Tetrakis(dimethylamido)hafnium adsorbed on a full inhibitor layer of (diethylamino)trimethylsilane (bound by SiMe3(NEt2) + H* → SiC3H9* + C4H11N; 2.5 per nm²) on amorphous HfO₂ surface with an OH density of 6.7 nm⁻² (surface cell area 1.19 nm², p = 10 Pa) was studied in transition-state theory on ωB97M-V//r2SCAN+rVV10 (remark: not checked against measurements; one patch of a glass that a learned potential made; with estimated vibrations), where its log₁₀ of the equilibrium fractional surface coverage of the undissociated molecule at 250 °C, reactions excluded equals -6.3. Within HSE06 on r2SCAN geometries, an In atom (with a share of the trapped electrons; neighbours O at 2.09, 2.18, 2.24 and 2.26 Å; nearest metal Zn at 2.82 Å; 4.88 Å from the defect) at interstitial H (charge -1; as a hydroxyl; nearest metals Ga at 2.4 Å, Ga at 2.5 Å, Zn at 2.5 Å, Ga at 2.8 Å and In at 2.8 Å) in a-InGaZnO₄ cooled at a rate of 3 × 10¹² K/s (remark: such values missed their lab check, which had only other elements; a learned potential made the glass; the structure isn't a minimum in HSE06; metals trap two of the electrons, and in HSE06 such forms are almost never as stable as charge +1; includes a lasting rearrangement of the glass) is found to have a ¹¹⁵In NMR quadrupolar coupling parameter C_Q of 153 MHz and a η (EFG) of 0.74. The reaction Si-H* + BuSH → Si-SBu* + H2 (BuSH = butanethiol) on (101) surface of α-cristobalite SiO₂ with 4.9 Si–H bonds per nm² (surface cell area 1.63 nm², p = 10 Pa) was studied in transition-state theory on optB88-vdW//r2SCAN+rVV10 (remark: r2SCAN+rVV10 missed its lab check on sticking probabilities), where its Arrhenius activation energy of the reaction from the adsorbed state at 250 °C equals 1.93 eV, its log10 k_fwd (k_fwd in s⁻¹, adsorbed reactant) at 250 °C equals -6.9, its log10(k_rev/s⁻¹) at 250 °C equals -14.4 and its log10 of the probability of reaction per gas-surface collision at 250 °C equals -19.3. A Zn atom (bonded to 4 O at 1.91 to 2.10 Å) in a-In-Zn-O (cation ratio In:Zn = 1:1) (quenched structure 2, no defects) was studied in DFT (r2SCAN) (remark: such values missed their lab check; a learned potential made the glass), where its ⁶⁷Zn quadrupole coupling constant (C_Q) equals -21.6 MHz and its η (EFG) equals 0.87.